DFT-r2SCAN gives a neutral Ni monovacancy in cubic NiSn2 in #225 (24-atom simulation cell) (remark: doubtful) a density of states N(E) averaged over approximately E_F ± 0.4 eV of 0.357 states/eV per atom.
DFT-r2SCAN predicts that N substituting for O (site 1 of 3) in CdO in R3m (1 in 12) has a substitution energy of 4.8 eV.
DFT-r2SCAN gives the (110) face of tetragonal Y5RuIr4 in #123 (d_slab = 9.6 Å) a surface energy γ of 1.6 J/m².
BEEF-vdW predicts that Ba3CaZn4Sn4 in C2/m has a density of states N(E) averaged over approximately E_F ± 0.4 eV of 0.338 states/eV per atom.
mTASK gives a neutral H monovacancy in cubic NaMgIrH6 in #216 (36-atom simulation cell) a total spin moment per cell of 1 μ_B and a maximum local spin moment of 0.382 μ_B.
HISS gives the (010) surface of BaSbAs in P21/m (8.5 Å film) a computed band gap of 0.0 eV.
DFT-HSE06 gives a Sc substitutional on Zr in cubic ZrNbCo4 in #216 (site fraction 1/4) a density of states N(E) averaged over approximately E_F ± 0.4 eV of 0.557 states/eV per atom, a spin polarization near E_F of 33.85 %, a total spin moment per cell of 21.31 μ_B and a maximum local spin moment of 1.885 μ_B.
r2SCAN+SOC gives the (100) face of tetragonal Hf2Zn in #139 (d_slab = 9.6 Å) a density of states N(E) averaged over approximately E_F ± 0.2 eV of 0.784 states/eV per atom.